With DFT-LDA, we obtain for PuAs (plutonium monoarsenide) in Fm-3m, cubic a mean density of states in a window of roughly ±0.2 eV centred on EF of 3.767 states/eV per atom, a mean magnitude of the group velocity on the Fermi surface of 0.719 10⁵ m/s, a spin polarization near the Fermi level of 96.96 %, a VRH shear modulus G of 51.83 GPa, a VRH Young's modulus of 130.6 GPa and a stiffness matrix element C11 of 249.5 GPa.
Calculations on KTP-type TiRbPO5 (at 5 GPa) with DFT (PBEsol) (remark: doubtful) yield an orientationally averaged effective hole mass (harmonic average) of 1.804 mₑ.